{"compound": "trigonal Pd₂Al₃", "space_group": "P3̄m1, no. 164", "system": "aluminum monovacancy (VAl), Wyckoff multiplicity 1, site symmetry -3m.", "method": "DFT (r2SCAN)", "Ω_rel (supercell size: 135 sites) [Å^3]": -5.4}